When the gas-phase dissociation (CF3CO)2O → CF3C(O)OC(O)CF2 + F (parent molecule: trifluoroacetic anhydride) is calculated with r2SCAN-D4//ωB97X-D3(BJ) (remark: not checked against measurements), the bond dissociation energy at 0 K is 4.68 eV.
We ran B2GP-PLYP-D3(BJ)//ωB97X-D3(BJ) on the gas-phase dissociation MgH(vinyl) → Mg(vinyl) + H (remark: not checked against measurements) and found that its bond dissociation energy at 0 K is 2.86 eV.
When the gas-phase dissociation SnCl3(NEt2) → SnCl3 + NEt2 is calculated with r2SCAN-D4//ωB97X-D3(BJ) (remark: not checked against measurements), the bond dissociation energy at 0 K is 2.21 eV.
When the gas-phase dissociation ZnMe2(PH3) → ZnMe2 + PH3 is calculated with B2GP-PLYP-D3(BJ)//ωB97X-D3(BJ) (remark: not checked against measurements), the bond dissociation energy at 0 K is 0.07 eV.